V2Mo3Cr4 intermetallic [P-3m1, #164], (10-10) surface plane, thickness t = 3.6 Å / PET-OMat-S (machine-learned potential) / surface formation energy 2.9 J m⁻²
AlB3As4 [R3m, #160], (11-20) surface plane, thickness t = 8.7 Å / DFT (PBEsol) / surface formation energy 0.9 J m⁻²
MgGeN2 [I-42d, #122], (110) surface plane, thickness t = 6.6 Å / DFT-LDA / surface formation energy 2.1 J m⁻²
Ga2AlB2As5 [Cm, #8], (010) surface plane, thickness t = 5.6 Å / DFT (r2SCAN) / surface formation energy 0.8 J m⁻²
Mg2C3 [C2/m], (010) surface, 14.0 Å film / N12 / surface formation energy 0.7 J m⁻²
magnesium actinium rhenium oxide MgAcReO6 [P312, #149], (11-20) surface plane, thickness t = 5.2 Å / HSEsol (remark: doubtful: it includes the strain energy of another functional's geometry) / surface formation energy 0.8 J m⁻²
cesium copper gold bromide Cs2CuAuBr6 [I4/mmm, #139], (100) surface plane, thickness t = 7.5 Å / hybrid DFT (HSE06) / surface formation energy 0.1 J m⁻²
FePd2Au intermetallic [P4/mmm, #123], (110) surface plane, thickness t = 5.9 Å / rMS-RPBEl (remark: doubtful: it includes the strain energy of another functional's geometry) / surface formation energy 1.5 J m⁻²